Calculated properties

Sr<sub>2</sub>IrRhZn<sub>4</sub> (space group Amm2, orthorhombic) (shear strain of +2.25% between the [001] and [100] directions) was studied in GGA-PBEsol, where its density of states N(E) averaged over approximately E<sub>F</sub> ± 0.2 eV equals 0.516 states/eV per atom, its strain energy equals 0.503 meV per atom and its shearing stress equals 0.352 GPa. OsCl2F6 (space group R-3) was studied in r²SCAN (remark: doubtful: the average over energy may be far from the value at the Fermi level itself, and can even change the other way), where its density of states N(E) averaged over approximately E<sub>F</sub> ± 0.2 eV equals 0.790 states/eV per atom. La<sub>4</sub>ScSbSe<sub>2</sub> (space group P2/m, monoclinic) (using the La<sub>4</sub>BiSbSe<sub>2</sub> cell parameters) was studied in AM05, where its density of states N(E) averaged over approximately E<sub>F</sub> ± 0.2 eV equals 1.331 states/eV per atom. La2Al2Ge (space group Cmcm) was studied in LAK, where its density of states N(E) averaged over approximately E<sub>F</sub> ± 0.2 eV equals 0.673 states/eV per atom. beta-MoB (space group Cmcm, orthorhombic) (-1.6% axial strain in the [010] direction) was studied in r2SCAN+D3(BJ)-ATM (remark: doubtful: the k-mesh, or the interpolation on it, may be too coarse), where its density of states N(E) averaged over approximately E<sub>F</sub> ± 0.2 eV equals 0.411 states/eV per atom and its mean Fermi velocity ⟨v<sub>F</sub>⟩ equals 6.097 10⁵ m/s. W<sub>4</sub>NbMo<sub>5</sub> (space group P4/mmm, tetragonal) was studied in TPSS (remark: doubtful), where its density of states N(E) averaged over approximately E<sub>F</sub> ± 0.2 eV equals 0.604 states/eV per atom. Ba2Zn2Ge (space group C2/c) was studied in r2SCAN+SOC (remark: doubtful), where its density of states N(E) averaged over approximately E<sub>F</sub> ± 0.2 eV equals 0.639 states/eV per atom. Within r²SCAN, Nb<sub>3</sub>SnC (space group Cmcm, orthorhombic) (biaxially strained by +1% in the (100) plane) (remark: doubtful) is found to have a density of states N(E) averaged over approximately E<sub>F</sub> ± 0.2 eV of 0.642 states/eV per atom and a strain energy of 2.382 meV per atom. Nb<sub>2</sub>Ti<sub>4</sub>Co<sub>3</sub> (space group P-3m1, trigonal) was studied in r²SCAN, where its density of states N(E) averaged over approximately E<sub>F</sub> ± 0.2 eV equals 0.857 states/eV per atom, its spin polarization near E<sub>F</sub> equals -21.54 % and its largest single-site spin moment (m<sub>max</sub>) equals 1.434 μB. Co<sub>7</sub>Pd (space group Imm2, orthorhombic) was studied in GGA-PBEsol, where its density of states N(E) averaged over approximately E<sub>F</sub> ± 0.2 eV equals 0.869 states/eV per atom, its spin polarization near E<sub>F</sub> equals -65.57 % and its largest single-site spin moment (m<sub>max</sub>) equals 1.709 μB. Within r²SCAN, Nb5MoSn2 (space group P-4m2) (-2% biaxial strain in the (001) plane) is found to have a density of states N(E) averaged over approximately E<sub>F</sub> ± 0.2 eV of 0.856 states/eV per atom, a strain energy of 16.80 meV per atom and an average in-plane stress (σ<sub>xx</sub> + σ<sub>yy</sub>)/2 (tensile > 0) of -7.656 GPa. Within WC+SOC, LuAg<sub>4</sub> (space group I4/m, tetragonal) is found to have a density of states N(E) averaged over approximately E<sub>F</sub> ± 0.2 eV of 0.324 states/eV per atom.